Calculated properties

HSE06 run on alpha-Al₂O₃ (space group #167), nearest-neighbor V(Al)–Zn(Al) pair, charge -1, spin 3/2, about C1 symmetry, nucleus: O with 3 Al at 1.82 to 2.01 Å and 1 Zn at 2.13 Å, 5.6 Å from the atom with the most spin (remark: the ground state is unsure) finished: site-projected net spin of p character (PAW sphere) = 0.088 electrons
optB86b-vdW on r2SCAN geometries run on ZrC (space group Fm-3m), Cr migration by the vacancy mechanism, on Zr's site, paired with a vacancy of Zr (remark: not checked against measurements; a lower path may be missing; activation energies built on it missed their lab check) finished: barrier to long-range 3D migration = 5.25 eV, highest transition-state energy among the impurity hops, referenced to the ground-state impurity–vacancy complex = 4.95 eV
PBEsol ΔSCF on r2SCAN+rVV10 geometries run on bare cubic TaN(100), distorted, C atom (bonded to 2 H, O and C; one of 4 alike) of intact adsorbed Si(OEt)4, coverage 0.65 per nm² (remark: not checked against measurements; the thin slab distorts; the surface is metastable, as it has a lower form; the slab is probably too thin, so it may be 0.4 eV off; the hole is probably overscreened in this small cell) finished: core-level C 1s binding-energy shift (relative to C bonded to 2 H, O and C in gaseous Si(OEt)4, after adding the adsorbate-free surface's work function) = -1.26 eV
harmonic transition-state theory on RPBE//rev-vdW-DF2 run on SiCl₂F₂* → SiClF₂* + Cl* on Si/Ti-terminated Ti₅Si₃(0001) (remark: the program warned about an electronic state; the barrier may be too low, as DFT didn't follow the whole path; it probably has a faster way to split) finished: base-10 logarithm of the forward reaction rate constant in s⁻¹ at 200 °C = 11.4, base-10 logarithm of the forward reaction rate constant in s⁻¹ at 300 °C = 11.7, base-10 logarithm of the forward reaction rate constant in s⁻¹ at 400 °C = 11.9, log10 of the reverse rate coefficient in s⁻¹ per surface site at 300 °C, for unit coverages of the reacting species = -3.3, log₁₀ of the surface reaction probability per collision from the gas phase at 300 °C = 0.0
r2SCAN+rVV10 run on polar orthorhombic ZrO₂ (space group 29) with cation-site Ga at 12.5% and compensating O vacancies on 3.12% of the O sublattice, (111) film biaxially strained by +2%, one Zr₂₈Ga₄O₆₂ SQS, P reversal in 32 f.u., lowest path found, path unconstrained (remark: the polar phase is strongly distorted) finished: volume per cation site (TS) = 33.86 Å^3, calculated E_gap (at the transition state) = 4.1 eV
rev-vdW-DF2 run on reaction CH₃CH₂OH* → CH₂CH₂OH* + H* on Mo(110) with 1.1 toluene per nm² preadsorbed, surface cell area 1.75 nm² finished: stretched C-H bond length in the TS geometry (bond breaking) = 1.50 Å, ν_imag of the transition state (magnitude, slab frozen) = 1077 cm^-1, total net Bader charge of the adsorbed species in the TS geometry = -0.43 e, ΔZPE‡ (forward) = -0.16 eV
r2SCAN molecular dynamics run on WSe₂ in the monolayer limit, one impact of a neutral 25 eV Kr atom, normally incident, impact parameters 0.51 Å (Se, at the top) and 1.48 Å (W, 1.7 Å below the top), 0 K, depth zero at the highest host atom, positive inward, negative outward (remark: one trajectory, not a mean) finished: projectile depth at 1.3 fs = -3.95 Å, projectile depth at 9.8 fs = -3.30 Å, projectile depth at 18.5 fs = -2.65 Å, projectile depth at 27.4 fs = -2.01 Å, projectile depth at 38.8 fs = -1.40 Å, projectile depth at 41.7 fs = -1.31 Å
rev-vdW-DF2 run on reaction Ru(cymene)(tmm)* → Ru(tmm)* + cymene* on Ru(0001) precovered with 1.9 tmm per nm², 1.59 nm² cell, cymene: p-cymene, tmm: trimethylenemethane (remark: DFT didn't follow the whole path) finished: stretched Ru-C bond length in the TS geometry (bond breaking) = 2.25 Å, ν_imag of the transition state (magnitude, slab frozen) = 103 cm^-1, total net Bader charge of the adsorbed species in the TS geometry = 0.10 e, ΔZPE‡ (forward) = -0.05 eV
r2SCAN-D4//ωB97X-D3(BJ) run on gas-phase dissociative electron attachment e⁻ + Y(NEtMe)2(OH) → Y(NEtMe)(OH)⁻ + NEtMe (remark: not checked against measurements) finished: thermodynamic threshold (T = 0 K) = 2.69 eV
RPBE//rev-vdW-DF2 run on elementary step Rh(acac)(CO)₂(ads) → Rh(CO)₂(ads) + acac(ads) on C₂H₅-precovered Rh(111) (5.1 C₂H₅/nm²), 1.57 nm² cell, acac: acetylacetonate (remark: the barrier may be too high, as the path starts above the reactants' lowest state; a lower path may have been missed; the reactant is unbound in this method, so this means little) finished: activation barrier relative to the adsorbed reactant = 3.28 eV
r2SCAN+rVV10 run on 1L CuAlP₂Se₆ (CuInP₂S₆ prototype), uniform polarization reversal at fixed lattice, starting with the dipole pointing up, s is the path length over all atoms (remark: not checked against measurements) finished: height of the mobile cation above the mid-plane of the layer at s = 0.25 Å = 0.93 Å, height of the mobile cation above the mid-plane of the layer at s = 0.5 Å = 0.69 Å, height of the mobile cation above the mid-plane of the layer at s = 0.76 Å = 0.45 Å, height of the mobile cation above the mid-plane of the layer at s = 1.01 Å = 0.22 Å, height of the mobile cation above the mid-plane of the layer at s = 1.27 Å = 0.00 Å
LAK on r2SCAN geometries run on amorphous In-Ga-Zn-O (In:Ga:Zn = 2:1:2), In atom (bonded to 5 O; 2.96 Å from the defect) at interstitial H (charge +1; as a hydroxyl; nearest metals In at 2.6 Å, In at 2.7 Å, Ga at 2.7 Å, In at 2.8 Å and In at 3.0 Å) (remark: such values missed their lab check, which had only other elements; a learned potential made the glass) finished: ¹¹⁵In C_Q = -170 MHz
HSE06 on r2SCAN+rVV10 geometries run on monolayer NbOF₂ in the NbOI₂ structure, optimized from a polar starting geometry (remark: not checked against measurements; another form is lower than the polar one) finished: in-plane P_2D = 114 pC/m, effective charge per metal atom averaged over the polar displacement = 9.8 e
PBEsol on HSE06 geometries run on a-Al₂O₃-coated a-InGa₃Zn₂O₈, O vacancy with added 2 H (charge +4; 0.4 Å into the amorphous Al2O3 from the interface; nearest its centre are H at 2.1 Å, Ga at 2.3 Å and O at 2.4 Å) in a stack (remark: atoms' shifts narrowly missed their lab check; one small model of the interface; includes a wider rearrangement of the stack; an unsure alignment; the passivant doesn't stay bonded at the defect) finished: defect-induced initial-state Al 2p core-level shift for one atom 3.6 Å from the defect center = 0.91 eV, defect-induced initial-state Zn 2p core-level shift for one atom 4.0 Å from the defect center = 0.72 eV, defect-induced initial-state Al 2p core-level shift for one atom 4.1 Å from the defect center = -0.22 eV, defect-induced initial-state Al 2p core-level shift for one atom 4.2 Å from the defect center = 1.07 eV, defect-induced initial-state Ga 2p core-level shift for one atom 4.4 Å from the defect center = 0.63 eV, defect-induced initial-state O 1s core-level shift for one atom 4.6 Å from the defect center = 0.96 eV
HSE06-D3(BJ)//r2SCAN+rVV10 run on Y₂O₃(111) (bixbyite, Ia-3, clean surface), etch step *OH + *OH → *O + H2O(g) (H2O forming from OH and a neighbouring OH; once the site has reacted with 2 HBr), 1.94 nm² surface cell (remark: not checked against measurements; the initial surface may have a lower form; the saddle may be that of another motion) finished: kinetic barrier = 2.20 eV, reverse activation energy relative to the adsorbed products = 0.07 eV
HSE06 ΔSCF run on orthorhombic Hf0.5Zr0.5O2(100) on amorphous SiO2, Zr atom (bonded to 6 O at 2.06 to 2.21 Å and 1 F at 2.07 Å; bonded to the added F; 1.6 Å into the orthorhombic Hf0.5Zr0.5O2 from the interface) at an O vacancy with added F (charge +1; 0.7 Å into the orthorhombic Hf0.5Zr0.5O2 from the interface) in a stack (remark: atoms' shifts narrowly missed their lab check; one small model of the interface; the alloy is an ordered stand-in) finished: change in the same atom's Zr 3d binding energy on introducing the defect = 0.84 eV